interstitial F at the coincidence interface of tetragonal MoSi2(110) with TiN(001), one solute atom per 1.06 nm², matched at 6:12 surface cells, rotated by 1.7°, TiN strained by 2.7% and -3.8% by r2SCAN (remark: not checked against measurements; an idealized interface, with no sites tried inside the TiN) → free-surface segregation energy from an interstitial site in bulk MoSi2 (negative if bound) (solute on the TiN fracture surface) -6.90 eV